Computed values

DFT-r2SCAN gives Cu-site Pt (Pt_Cu) (site 2 of 5) in Cu-Al compound Cu5Al11 (P4mm, No. 99) (with 20% platinum) a density of states within about 0.4 eV of the Fermi energy of 0.339 states/eV per atom.
DFT-r2SCAN gives Pd-site Pt (Pt_Pd) (12-fold site) in Hf-Pd-Al compound HfPd5Al (P4/mmm, No. 123) (substitution level 1/20) a density of states within about 0.4 eV of the Fermi energy of 0.191 states/eV per atom.
DFT-HSE06 gives the Ti-Ru-Ni-Al compound Ti2Ru3Ni2Al3 (P4mm, No. 99) a density of states within about 0.4 eV of the Fermi energy of 0.220 states/eV per atom.
optB88-vdW predicts that Te-site I (I_Te) in VSiTe (P4/nmm, No. 129) (substitution level 1/8) has a density of states within about 0.4 eV of the Fermi energy of 0.620 states/eV per atom.
OFR2 gives MoSi2-type Cr2Al a density of states within about 0.4 eV of the Fermi energy of 0.736 states/eV per atom.
OFR2 gives S-site Br (Br_S) (site 5 of 8) in tantalum niobium tungsten sulfide TaNb2WS8 (R3m, No. 160) (substitution level 1/24) a density of states within about 0.4 eV of the Fermi energy of 0.505 states/eV per atom.
r2SCAN+SOC gives the Sr-Mg-Pd compound SrMg2Pd (Cmcm, No. 63) a density of states within about 0.4 eV of the Fermi energy of 0.526 states/eV per atom.
DFT-PBEsol gives a neutral Hf-on-Nb antisite defect (Hf_Nb) (site 2 of 2) in hafnium niobium vanadium nitride HfNb2V3N6 (P3m1, No. 156) (48-atom simulation cell) a density of states within about 0.4 eV of the Fermi energy of 0.395 states/eV per atom.
r2SCAN+SOC gives Nb substituting for Zr in ZrPdAs (P31m) (1 in 9) a density of states within about 0.4 eV of the Fermi energy of 0.568 states/eV per atom.
r2SCAN+SOC predicts that the silver bismuth telluride Ag3BiTe4 (C2/m, No. 12) has a density of states within about 0.4 eV of the Fermi energy of 0.414 states/eV per atom.
DFT-PBEsol predicts that a neutral Na vacancy (Vac_Na) (site 2 of 3) in sodium vanadium bromide Na3VBr6 (C2, No. 5) (30-atom simulation cell) has a density of states within about 0.4 eV of the Fermi energy of 0.413 states/eV per atom, a degree of spin polarisation around EF of 99.99 %, a total spin magnetic moment of the cell of 5 Bohr magnetons and a maximum site-projected spin moment of 1.616 Bohr magnetons.
MS-PBEl gives the calcium germanide Ca5Ge3 (I4/mcm, No. 140) a density of states within about 0.4 eV of the Fermi energy of 0.491 states/eV per atom.
r2SCAN+D3(BJ)-ATM gives Ir-site Ti (Ti_Ir) (site 1 of 2) in Ta-Ir compound TaIr (Pmma, No. 51) (substitution level 1/12) a density of states within about 0.4 eV of the Fermi energy of 0.747 states/eV per atom.
HSE03 gives the Cu-In compound Cu7In (Fm-3m, No. 225) a density of states within about 0.4 eV of the Fermi energy of 0.196 states/eV per atom.
rev-vdW-DF2 predicts that a neutral Pt vacancy (site 3 of 4) in Pt4Cu2Al9 (P3m1) (45-atom cell) has a density of states within about 0.4 eV of the Fermi energy of 0.219 states/eV per atom.
DFT-r2SCAN predicts that the nickel zinc boride Ni3Zn2B (C2/m, No. 12) has a density of states within about 0.4 eV of the Fermi energy of 0.394 states/eV per atom.